ordered Ba0.5Ca0.5SnO3 (Fm-3m, No. 225) was studied in DFT (r2SCAN) (remark: doubtful: the cell and its end members may not have kept one structure), where its mixing energy relative to BaSnO3 and CaSnO3 in the Pm-3m structure equals 10.79 meV per atom.